Compound  System  Functional  Remark  Wavenumber of the lowest of three localised fluorine modes in a rigid host [1/cm]  Vibrational wavenumber of F in the frozen host (intermediate of three modes) [1/cm]  ν_max of the three F modes (host fixed) [1/cm]
one additional F atom incorporated in an amorphous W36Si14N50 matrix  in one cell, at the most stable site, with nearby atoms W 2.10, W 2.17, N 2.45 Å away  DFT (r2SCAN)  a learned potential made the glass  222  312  435